crystal; system; method; remark; binding energy (positive if bound) relative to interstitial F 4.7 Å into the amorphous SiO2 (Fermi level at the CBM of monoclinic HfO2) [eV]
V_O–F complex near the m-HfO2(001)/a-SiO2 interface; 2.0 Å from interface 1 on the amorphous SiO2 side; r²SCAN; "one site in one model; a nearby site is lower; a lower state of another sort isn't counted; not checked against measurements"; 1.95